Computed values

formula	space group	system	functional	remark	VBM depth below vacuum [eV]	measured
PtTeCl₂	P-1, no. 2	sheet, 1L	r2SCAN meta-GGA	-	7.13	-
Ge₅Si	P2₁/m, no. 11	(010) facet, 8.0 Å film with H-terminated surfaces	HSE06 hybrid DFT	-	4.78	-
wolframite-type MoFeO₄	-	(001) facet, t_film = 9.8 Å	HSE06 hybrid DFT	doubtful: the cells may be in different spin or electronic states, so their differences needn't come from the stated change	6.53	-
MgGe2I6	C2/m	sheet, 2 layers	HSE06 hybrid DFT	-	6.21	-
FeRbS₂	C2/c, no. 15	(001) facet, t_film = 9.5 Å	DFT-LDA	-	4.71	-
TlCs₂Sb	Imm2, no. 44	(100) facet, t_film = 9.2 Å	HSE06 hybrid DFT	-	2.13	-
CdSn5Se6	C2/m	(010) surface, 12.5 Å film	TM	-	4.62	-
AgBr₃	R-3m, no. 166	(11-20) facet, t_film = 6.3 Å	DFT (PBEsol)	-	6.20	-
PdKH	Cmcm, no. 63	(100) facet, t_film = 13.6 Å	r2SCAN+SOC	-	3.16	-
SnMn₂F₆	P-31m, no. 162	(11-20) facet, t_film = 8.3 Å	r2SCAN+rVV10	-	5.38	-
CdNaAs	Pnma, no. 62	(001) facet, t_film = 8.0 Å	DFT (PBEsol)	-	3.18	-
LuYO₃	R-3, no. 148	(0001) facet, t_film = 14.9 Å	HISS	-	4.82	-
SnCd₄S₃Te₂	R3m, no. 160	(11-20) facet, t_film = 8.3 Å	BEEF-vdW	-	5.44	-
LiFrPo	P4/nmm, no. 129	(100) facet, t_film = 15.4 Å	DFT (PBEsol)	-	3.76	-
Cd₂Rb₂SSe₂	C2/m, no. 12	(110) facet, t_film = 12.2 Å	HISS	-	4.79	-
Mo₂SSe₂Te	-	sheet	HSE06 hybrid DFT	doubtful	5.74	-
ZrO₂	C2/m, no. 12	(110) facet, t_film = 9.0 Å	HSE06 hybrid DFT	-	8.06	-
AuAsTe4	C2/m	(010) surface, 6.3 Å film	r2SCAN meta-GGA	-	5.02	-
InGa3P3As	R3m	(11-20) surface, 9.9 Å film	r2SCAN meta-GGA	-	5.35	-
TiS	I4₁md, no. 109	(100) facet, t_film = 11.2 Å	HSE06 hybrid DFT	-	4.53	-
Cs2AgIrCl6	Fm-3m	(110) surface, 14.2 Å film	r2SCAN meta-GGA	-	5.68	-
AgCl	P4₂/mnm, no. 136	(100) facet, t_film = 10.6 Å	mTASK	-	5.92	AgCl (Fm-3m): ionisation energy = 6 eV (photoemission threshold)
cubic RuSe₂	-	(001) facet, t_film = 9.0 Å	r2SCAN meta-GGA	-	5.07	-
In2Ga2S3Se	Cm	sheet, 1 layer	PBEsol+D3+SOC	doubtful	6.23	-